Computed values

r2SCAN-D4//ωB97X-D3(BJ) gives the product complex of the gas-phase protolysis MoCp2Cl2 + HI → MoCp2ClI + HCl (spin-zero state) (remark: not checked against measurements) a ΔH_298 with respect to the isolated reactants of -52.4 kJ mol⁻¹.
LAK on r2SCAN geometries gives an O atom (bonded to 1 Ga and 2 Zn; 3.73 Å from the defect) at interstitial H (charge -1; as a hydroxyl; nearest metals Zn at 2.4 Å, Ga at 2.5 Å, Ga at 2.6 Å, Zn at 2.6 Å and Ga at 2.9 Å) in a-Ga-Zn-O (cation ratio Ga:Zn = 1:1) (remark: such values missed their lab check; a learned potential made the glass; metals trap two of the electrons) a C_Q (e²qQ/h) of ¹⁷O of 4.69 MHz.